Calculations on the band of the bend of OH bonded to Hf and Si (one mode per cell) at the reacting site before the step O-HfCl3* + Me2NNH2 → O-HfCl2(NHNMe2)* + HCl (earlier: HfCl4 binds at O-H and loses Cl as HCl) on hydroxylated α-cristobalite SiO2(101) (single silanols, 4.9 OH/nm²) (computational cell 1.6 nm² in area) with PBEsol (remark: such values missed their lab check in r2SCAN+rVV10) yield a band position (harmonic approximation) of 1152 cm⁻¹.